MnGa₄O₈ [#12] | DFT-r2SCAN | bulk modulus B0 169 GPa
BaSr₇MnTi₇O₂₄ [#160] | DFT-r2SCAN | bulk modulus B0 158 GPa
MgCN₂ [#166] | DFT-r2SCAN | bulk modulus B0 106 GPa
TiVS₃ [#11] | DFT-r2SCAN | bulk modulus B0 68 GPa
LiCrVO₄ [#74] | r2SCAN+U | bulk modulus B0 132 GPa
LaIr₂Ga₃ [#63] | DFT-r2SCAN | bulk modulus B0 135 GPa
BaNdInO₄ [#14] | r2SCAN+rVV10 | bulk modulus B0 116 GPa
Fe13Rh3 [P4/mmm] | DFT-r2SCAN | bulk modulus B0 197 GPa
2H-SnS2 [P-3m1] | r2SCAN+rVV10 | bulk modulus B0 36 GPa [experimental value: bulk modulus 27.9 GPa]
Li₂FeW₂O₈ [#2] | r2SCAN+U | bulk modulus B0 110 GPa
NdNi₂Cd₂₀ [#227] | DFT-r2SCAN | bulk modulus B0 71 GPa
Ta₃NiB₃ [#63] | DFT-r2SCAN | bulk modulus B0 293 GPa
ZnTe [#181] | r2SCAN+rVV10 | bulk modulus B0 57 GPa [experimental value: ZnTe (zincblende, F-43m): bulk modulus 51 GPa]
FePd₁₅Sn₄ [#123] | DFT-r2SCAN | bulk modulus B0 170 GPa
Cs₂TeSe₄ [#12] | r2SCAN+rVV10 | bulk modulus B0 19 GPa
Zn₃Al₂S₆ [#146] | DFT-r2SCAN | bulk modulus B0 54 GPa